tetragonal ordered Zr0.5Ti0.5Se2 (I-4m2)
functional: GGA-PBEsol
density of states N(E) averaged over approximately EF ± 0.2 eV: 0.256 states/eV per atom

rhombohedral La2RuBiO6 (R3), at 10 GPa
functional: vdW-DF-C09
density of states N(E) averaged over approximately EF ± 0.2 eV: 0.344 states/eV per atom
spin polarization near the Fermi level: -85.52 %
maximum site-projected spin moment: 0.709 μ_B

monoclinic NbTa2CN2 (Pm), +1.5% strain applied along the [010] axis
functional: GGA-PBEsol
density of states N(E) averaged over approximately EF ± 0.2 eV: 0.223 states/eV per atom

trigonal ordered Sn0.25Ge0.375Si0.375 (P3m1)
functional: rVV10
remark: doubtful
density of states N(E) averaged over approximately EF ± 0.2 eV: 0.044 states/eV per atom

tetragonal AgCs2SbBr6 (P4/mmm)
functional: GGA-PBEsol
density of states N(E) averaged over approximately EF ± 0.2 eV: 0.137 states/eV per atom

tetragonal ordered Hf0.5Ti0.5C (P4/mmm)
functional: GGA-PBEsol
density of states N(E) averaged over approximately EF ± 0.2 eV: 0.150 states/eV per atom
GH: 186.5 GPa
Young's modulus (Voigt–Reuss–Hill average): 449.7 GPa
single-crystal elastic constant C11: 497.9 GPa
single-crystal elastic constant C12: 156.9 GPa
single-crystal elastic constant C13: 107.6 GPa

tetragonal NiFeB2 (I-4m2), (110)-plane biaxial strain: -4.5%
functional: GGA-PBE
density of states N(E) averaged over approximately EF ± 0.2 eV: 0.531 states/eV per atom
spin polarization near the Fermi level: -53.34 %
maximum site-projected spin moment: 0.973 μ_B

cubic Fe4TbLu (F-43m)
functional: GGA-PBEsol
density of states N(E) averaged over approximately EF ± 0.2 eV: 1.853 states/eV per atom
spin polarization near the Fermi level: -53.28 %
maximum site-projected spin moment: 6.104 μ_B

orthorhombic Pt2Ir (Immm), (001)-plane biaxial strain: +1%
functional: DFT-LDA
remark: doubtful: the average over energy may be far from the value at the Fermi level itself, and can even change the other way
density of states N(E) averaged over approximately EF ± 0.2 eV: 1.731 states/eV per atom

Ni2GeSi (Pmc21)
functional: GGA-PBEsol
density of states N(E) averaged over approximately EF ± 0.2 eV: 0.282 states/eV per atom

orthorhombic Sn2AsBr (Amm2), at 0.5 GPa
functional: rVV10
remark: doubtful
density of states N(E) averaged over approximately EF ± 0.2 eV: 0.136 states/eV per atom

monoclinic TiZrHf2N4 (P2/m)
functional: revPBE
density of states N(E) averaged over approximately EF ± 0.2 eV: 0.354 states/eV per atom